Simulation summary

CuPt-ordered In0.5Al0.5P, point defect v_P⁰ (next to 3 Al and 1 In), 28 atoms per supercell
functional: PBE
avg. 1NN radial relaxation around the defect (+ outward, − inward): -0.086 angstrom
maximum atomic displacement in the host lattice: 0.887 angstrom

marcasite-type RuP2 (Pnnm), neutral P vacancy, 24-atom cell
functional: r2SCAN
avg. 1NN radial relaxation around the defect (+ outward, − inward): 0.177 angstrom
maximum atomic displacement in the host lattice: 0.337 angstrom

InAlCTe (R3m), neutral In vacancy, 28-atom cell
functional: PBEsol
remark: doubtful: the result may have an error that comes from the set-up or the analysis
avg. 1NN radial relaxation around the defect (+ outward, − inward): 0.105 angstrom

Cs2NaAlCl6 (Fm-3m, No. 225), point defect v_Cs⁰, 30 atoms per supercell
functional: PBEsol
avg. 1NN radial relaxation around the defect (+ outward, − inward): 0.034 angstrom
maximum atomic displacement in the host lattice: 0.102 angstrom

PbCaTi2O6 (Pmm2, No. 25), point defect v_Ti⁰, 30 atoms per supercell
functional: PBEsol
avg. 1NN radial relaxation around the defect (+ outward, − inward): 0.265 angstrom
maximum atomic displacement in the host lattice: 1.187 angstrom

NbWS4 (R3m, No. 160), point defect S_W⁰, 24 atoms per supercell
functional: PBE+D3(BJ)
avg. 1NN radial relaxation around the defect (+ outward, − inward): 0.057 angstrom
maximum atomic displacement in the host lattice: 0.129 angstrom

Ta3VO10 (Amm2, No. 38), point defect Va_O⁰ (site 5 of 6), 28 atoms per supercell
functional: PBE
avg. 1NN radial relaxation around the defect (+ outward, − inward): 0.479 angstrom
maximum atomic displacement in the host lattice: 0.537 angstrom

ordered Mg0.5Zn0.5Cl2 (P2/m, No. 10), point defect v_Cl⁰ (next to 1 Mg and 2 Zn), 24 atoms per supercell
functional: PBE+D3(BJ)
avg. 1NN radial relaxation around the defect (+ outward, − inward): -0.099 angstrom
maximum atomic displacement in the host lattice: 0.682 angstrom

Mg2Ir4GaSb (R-3m), neutral Ir vacancy (8-fold site), 32-atom cell
functional: PBE
avg. 1NN radial relaxation around the defect (+ outward, − inward): -0.127 angstrom
maximum atomic displacement in the host lattice: 0.333 angstrom

ordered Hf0.125Ti0.875Si (Pm, No. 6), point defect v_Si⁰ (site 1 of 8), 32 atoms per supercell
functional: r2SCAN
avg. 1NN radial relaxation around the defect (+ outward, − inward): -0.024 angstrom
maximum atomic displacement in the host lattice: 0.118 angstrom

ordered Hf0.25Zr0.25Ti0.5O2 (Pm, No. 6), point defect v_O⁰ (site 1 of 8), 24 atoms per supercell
functional: PBE
avg. 1NN radial relaxation around the defect (+ outward, − inward): -0.023 angstrom
maximum atomic displacement in the host lattice: 0.162 angstrom

ScN (I4/mmm), neutral Sc vacancy, under -3% of biaxial strain in the (001) plane, 32-atom cell
functional: PBE
avg. 1NN radial relaxation around the defect (+ outward, − inward): 0.113 angstrom
maximum atomic displacement in the host lattice: 0.155 angstrom

HfTiSi4 (F222), neutral Si vacancy (10-fold site), 36-atom cell
functional: PBEsol
avg. 1NN radial relaxation around the defect (+ outward, − inward): -0.011 angstrom
maximum atomic displacement in the host lattice: 0.053 angstrom

InScS3 (P63/mmc, No. 194), point defect v_S⁰ (4-fold site), 30 atoms per supercell
functional: PBE
avg. 1NN radial relaxation around the defect (+ outward, − inward): 0.430 angstrom
maximum atomic displacement in the host lattice: 0.435 angstrom

beta-PbO (Pbcm, No. 57), point defect v_Pb⁰, 32 atoms per supercell
functional: rVV10
avg. 1NN radial relaxation around the defect (+ outward, − inward): 0.484 angstrom
maximum atomic displacement in the host lattice: 1.637 angstrom

FePt2Ni (P4/mmm), neutral Pt vacancy, 32-atom cell
functional: PBEsol
avg. 1NN radial relaxation around the defect (+ outward, − inward): -0.055 angstrom
maximum atomic displacement in the host lattice: 0.107 angstrom

Zn2La (Fd-3m, No. 227), point defect v_Zn⁰, 24 atoms per supercell
functional: PBE
avg. 1NN radial relaxation around the defect (+ outward, − inward): 0.066 angstrom
maximum atomic displacement in the host lattice: 0.086 angstrom

BAlP2 (R3m, No. 160), point defect B_Al⁰, 28 atoms per supercell
functional: PBEsol
avg. 1NN radial relaxation around the defect (+ outward, − inward): -0.260 angstrom
maximum atomic displacement in the host lattice: 0.289 angstrom

ordered In0.5Ga0.5S (P-3m1, No. 164), point defect Ga_In⁰, +0.75% biaxial strain in the (0001) plane, 32-atom supercell
functional: PBE+D3(BJ)
avg. 1NN radial relaxation around the defect (+ outward, − inward): -0.135 angstrom
maximum atomic displacement in the host lattice: 0.150 angstrom

Mg5Cd (C2/m, No. 12), point defect v_Cd⁰, 36 atoms per supercell
functional: PBE
avg. 1NN radial relaxation around the defect (+ outward, − inward): -0.022 angstrom
maximum atomic displacement in the host lattice: 0.052 angstrom

fcc Ru, point defect v_Ru⁰, 27 atoms per supercell
functional: LDA
avg. 1NN radial relaxation around the defect (+ outward, − inward): 0.025 angstrom
maximum atomic displacement in the host lattice: 0.025 angstrom

Ge3Si7 (Cm), neutral Si vacancy (site 7 of 7), 30-atom cell
functional: PBEsol
avg. 1NN radial relaxation around the defect (+ outward, − inward): -0.387 angstrom
maximum atomic displacement in the host lattice: 0.519 angstrom

ordered NbS0.5Se1.5 (P3m1, No. 156), point defect v_Nb⁰ (next to 6 Se), 24 atoms per supercell
functional: r2SCAN+D3(BJ)
avg. 1NN radial relaxation around the defect (+ outward, − inward): 0.024 angstrom
maximum atomic displacement in the host lattice: 0.081 angstrom

SrAu5 (P6/mmm, No. 191), point defect v_Sr⁰, 54 atoms per supercell
functional: r2SCAN
avg. 1NN radial relaxation around the defect (+ outward, − inward): -0.029 angstrom
maximum atomic displacement in the host lattice: 0.189 angstrom

RbLaRu2O6 (P4/mmm, No. 123), point defect v_O⁰ (site 1 of 3), 30 atoms per supercell
functional: PBE
avg. 1NN radial relaxation around the defect (+ outward, − inward): -0.052 angstrom
maximum atomic displacement in the host lattice: 0.136 angstrom

ordered Ge0.25Si0.75O2 (C2, No. 5), point defect v_Si⁰ (site 2 of 2), 24 atoms per supercell
functional: PBEsol
avg. 1NN radial relaxation around the defect (+ outward, − inward): -0.243 angstrom
maximum atomic displacement in the host lattice: 0.908 angstrom

TiAl (P-6m2, No. 187), point defect v_Ti⁰, 36 atoms per supercell
functional: PBEsol
avg. 1NN radial relaxation around the defect (+ outward, − inward): 0.026 angstrom
maximum atomic displacement in the host lattice: 0.059 angstrom

MoW2N3 (R32, No. 155), point defect v_W⁰, 24 atoms per supercell
functional: r2SCAN
avg. 1NN radial relaxation around the defect (+ outward, − inward): 0.067 angstrom
maximum atomic displacement in the host lattice: 0.079 angstrom

HfZr2N3 (Cm, No. 8), point defect v_N⁰ (site 1 of 6), 36 atoms per supercell
functional: r2SCAN
avg. 1NN radial relaxation around the defect (+ outward, − inward): 0.034 angstrom
maximum atomic displacement in the host lattice: 0.086 angstrom

ScVB4 (Pmmm, No. 47), point defect Va_B⁰ (site 2 of 2), 24 atoms per supercell
functional: PBE
avg. 1NN radial relaxation around the defect (+ outward, − inward): 0.121 angstrom
maximum atomic displacement in the host lattice: 0.180 angstrom

ordered Si0.5Ge0.125Sn0.375 (P2, No. 3), point defect v_Si⁰ (site 2 of 3), 32 atoms per supercell
functional: r2SCAN
avg. 1NN radial relaxation around the defect (+ outward, − inward): -0.284 angstrom
maximum atomic displacement in the host lattice: 0.637 angstrom

GeSe2 (P-3m1), neutral Se vacancy, 27-atom cell
functional: rev-vdW-DF2
avg. 1NN radial relaxation around the defect (+ outward, − inward): 0.254 angstrom
maximum atomic displacement in the host lattice: 0.254 angstrom